{"compound": "Si_Al–C_N complex at the 180° domain wall lying in the (11-20) plane of wurtzite AlN", "system": "armchair polarity inversion boundary, defect pair with q = 0 at (0.333, 0.667, 0) and (0.333, 0.667, -0.5) in nonpolar parent coordinates, areal pair density 1/(107 Å²), migrating boundary held planar", "method": "LDA on r²SCAN+rVV10 geometries", "remark": "not checked against measurements", "activation energy of the single wall step that crosses the defect, taken in the easier direction [eV]": 1.311, "energy barrier for the domain wall to step through the defect in the harder direction [eV]": 1.988, "Ea for domain-wall motion past the defect (overall, easy direction) [eV]": 1.987, "Ea for domain-wall motion past the defect (overall, hard direction) [eV]": 2.701, "pristine-wall migration barrier for the same area of wall [eV]": 1.946}
{"compound": "(101)-oriented α-cristobalite SiO2 with a single-silanol surface concentration of 4.9 × 10¹⁴ cm⁻²", "system": "Ga atom (bonded to 3 Br, and to O of the surface) of intact adsorbed GaBr3, at a coverage of 0.61/nm²", "method": "HSE06 ΔSCF on r²SCAN+rVV10 geometries", "remark": "its lab check passed, but had no case like this; its calibration, in a metal, may not carry over", "Ga 2p3/2 binding energy (referenced to the vacuum level of the adsorbate-free surface, calibrated to one measured line) [eV]": 1124.48}
{"compound": "double C substitution at adjacent upper and lower Se sites of an isolated 2H-WSe2 monolayer", "method": "HSE06", "stable charge state at midgap Fermi level [e]": -1, "q_max (stable charge states) [e]": 0.00, "lower limit of the stable charge-state range [e]": -2}
{"compound": "hexagonal La2O3", "space_group": "#164", "system": "nearest-neighbor Al_La–Y_La pair, charge state 0", "method": "r2SCAN", "net Bader charge of one oxygen atom located 1.3 Å from the centre of the defect [e]": -1.50, "net Bader charge of one oxygen atom located 1.5 Å from the centre of the defect [e]": -1.53, "mean Bader charge per atom for 2 O atoms lying 2.8 Å from the defect center [e]": -1.39, "mean Bader charge per atom for 2 O atoms lying 2.9 Å from the defect center [e]": -1.53, "net Bader charge of one oxygen atom located 3.2 Å from the centre of the defect [e]": -1.45, "net Bader charge of one lanthanum atom located 3.2 Å from the centre of the defect [e]": 2.09}
{"compound": "reaction Rh(hfac)(CO)2* → Rh(CO)2* + hfac* on Rh(111) precovered with 15.9 Zn per nm²", "system": "1.57 nm² cell, hfac: hexafluoroacetylacetonate", "method": "harmonic transition-state theory on optB88-vdW//rev-vdW-DF2", "remark": "the same calculation in rev-vdW-DF2 missed its lab check on clean surfaces' barriers; may be too fast, as any rise to the separated fragments isn't counted", "log10 of the forward rate constant in s⁻¹ at 200 °C": 9.4, "log10 of the forward rate constant in s⁻¹ at 300 °C": 10.2, "log10 of the forward rate constant in s⁻¹ at 400 °C": 10.7, "log10 of the fraction of gas-phase collisions with the surface that lead to reaction at 300 °C": 0.0}
{"compound": "aqueous cleavage of the Ti-N bond of Ti(OOH)(OH)2-NHTi(OH)3 (a cluster model of titanium nitride in peroxide) by HO2⁻ (keeping its O-O bond)", "system": "3 added explicit waters, c(etchant) = 1 mol/L, via initial addition of the new group to the metal", "method": "PBE0-D3(BJ)/SMD//B3LYP-D4", "remark": "this method missed its lab check; the metal has fewer neighbors than in many solids, so may react far more easily than its film; the metal may hold too few waters; ωB97M-V's barriers on metals are below measured ones; forms with a further bridge, which can be much lower, were left out", "ΔG‡ at 25 °C (maximum rise in G from the reactants or any prior minimum) [kJ/mol]": 44.9, "log10(k_Eyring/s⁻¹) per bond at 25 °C with 1 mol/L etchant": 4.9}
{"compound": "Si2CN4", "space_group": "#41", "system": "Hf_Si", "method": "r2SCAN", "nearest-neighbor Hf-N distance (charge state 0) [Å]": 2.00, "magnitude of the Hf displacement from its lattice site for defect charge 0 [Å]": 0.28, "nearest-neighbor Hf-N distance (charge state -2) [Å]": 1.98, "magnitude of the Hf displacement from its lattice site for defect charge -2 [Å]": 0.49}
{"compound": "indium gallium oxide (amorphous, 2 In per 1 Ga)", "system": "O atom (bonded to 3 In; 3.29 Å from the defect) at an O vacancy (charge 0; the missing O was bonded to 3 In; nearest metals In at 1.6 Å, In at 1.9 Å, In at 2.3 Å, In at 3.3 Å and In at 3.5 Å)", "method": "r2SCAN", "remark": "not checked against measurements; a learned potential made the glass; with the core hole its sign may differ", "initial-state O 1s core-level shift (CLS) from the mean O binding energy in the defect-free film [eV]": -0.80, "ΔEB(O 1s, initial state) with respect to the same site in the defect-free cell [eV]": 0.04}